First-principles data

We ran r2SCAN on tetragonal Ca₅Zn₄Ga intermetallic in #123 and found that its ρλ along the worst axis is 13.6 ×10⁻¹⁶ Ω m².
When MgAuZn11 in C2/m is calculated with r2SCAN, the ρλ along the worst axis is 13.0 ×10⁻¹⁶ Ω m².
We ran r2SCAN on tetragonal Rh₂AuZn₃ intermetallic in #123 and found that its ρλ along the worst axis is 19.9 ×10⁻¹⁶ Ω m².
When orthorhombic Cu₇Ag intermetallic in #47 is calculated with r2SCAN, the ρλ along the worst axis is 7.86 ×10⁻¹⁶ Ω m².
When orthorhombic Mg₈Au₂Ga₃ intermetallic in #65 is calculated with r2SCAN, the ρλ along the worst axis is 20.1 ×10⁻¹⁶ Ω m².
We ran r2SCAN on tetragonal Mg₂Au₆Zn intermetallic in #136 and found that its ρλ along the worst axis is 16.5 ×10⁻¹⁶ Ω m².
When Ca2AuSb in P4/mmm is calculated with r²SCAN+rVV10, the ρλ along the worst axis is 68.8 ×10⁻¹⁶ Ω m².
We ran r2SCAN on SrCa2Pd6Pt3 in R-3m and found that its ρλ along the worst axis is 23.6 ×10⁻¹⁶ Ω m².
When orthorhombic barium indium gallium silicide (Ba₃InGaSi₂) in #44 is calculated with r2SCAN, the ρλ along the worst axis is 384 ×10⁻¹⁶ Ω m².
We ran r2SCAN on YMn4Ga8 in I4/mmm and found that its ρλ along the worst axis is 41.6 ×10⁻¹⁶ Ω m².
When triclinic cesium rubidium potassium oxide (CsRb₆KO) in #1 is calculated with r2SCAN, the ρλ along the worst axis is 42.6 ×10⁻¹⁶ Ω m².
We ran r2SCAN on tetragonal Hf₂Pd₃Cu intermetallic in #99 and found that its ρλ along the worst axis is 28.3 ×10⁻¹⁶ Ω m².